[harmonic transition-state theory on RPBE//rev-vdW-DF2] CH3Cl(ads) → CH3(ads) + Cl(ads) on CoSi2(110) with mixed Co/Si termination: log10 of the forward rate constant in s⁻¹ (200 °C) = 1.0, log10 of the forward rate constant in s⁻¹ (300 °C) = 3.2, log10 of the forward rate constant in s⁻¹ (400 °C) = 4.7, log10 of the backward rate constant in s⁻¹ (300 °C, per site at unit coverages) = -5.6, log10 of the reaction probability per collision from the gas (300 °C) = -12.2
[r2SCAN+rVV10] orthorhombic Pca2_1 Hf0.5Zr0.5O2 with Al and Sc on 3.12% and 3.12% of the cation sites and compensating V_O on 1.56% of the O sites, cell and ions relaxed to zero stress, single Hf15Zr15AlScO63 SQS cell, single-domain state, 1 along the long axis, 3 along P measured from the fluorite phase: clamped-ion piezoelectric constant e33 = 0.59 C/m², internal-strain part of the piezoelectric constant e33 = -2.05 C/m², clamped-ion elastic constant C33 = 439 GPa
[ωB97M-V/SMD//B3LYP-D4] first transition state in the aqueous cleavage of the Si-O bond of SiF2-O in the ring SiF2O(SiH2O)4 (a cluster model of SiO2) by HF2⁻, 3 further explicit waters, etchant at 1 mol/L, associative path; at this point: Si-F forms: Si-O Wiberg bond order (bond to the leaving group) = 0.74, intrinsic atomic orbital charge on the central Si = 2.03 e, intrinsic atomic orbital charge on the leaving O = -1.01 e, Si-F Wiberg bond order (forming bond) = 0.18
[r2SCAN+rVV10] clean Si(001)-2×1, band of the bend of SiH bonded to three Si (2 modes per cell) at the reacting site after the step GeH4(g) → GeH3* + H* (at the two atoms of one dimer (bare Si and bare Si)), 2.4 nm² cell (remark: the product may have lower forms): harmonic wavenumber (intensity-weighted mean) = 618 cm-1, harmonic wavenumber with D in place of H = 464 cm-1
[r2SCAN-D4//ωB97X-D3(BJ)] the gas-phase dissociation WF4Cl2 → WF3Cl2 + F (remark: not checked against measurements): bond dissociation energy at 0 K = 4.76 eV
[r²SCAN] amorphous In-Zn oxide (In:Zn = 1:1), Zn atom (bonded to 5 O; 2.76 Å from the defect) at interstitial H (charge +1; as a hydroxyl; nearest metals Zn at 2.2 Å, Zn at 2.3 Å, In at 2.4 Å, Zn at 2.8 Å and In at 2.9 Å) (remark: such values missed their lab check; a learned potential made the glass): quadrupole coupling C_Q of ⁶⁷Zn = -10.6 MHz, field-gradient asymmetry η = 0.88
[ωB97M-V//ωB97X-D3(BJ)] gaseous WF4(NCO), name: tetrafluoro(isocyanato)tungsten (remark: not checked against measurements): adiabatic electron affinity = 2.66 eV
[r²SCAN] ZrO2, polar orthorhombic phase (Pca21), coherent (nucleation-free) switching with polar-spacer role reversal, (111) film, -3% biaxial strain (remark: not checked against measurements): switching barrier = 18.2 meV per formula unit, spontaneous polarization (half the charge switched along c) = 57.9 μC/cm²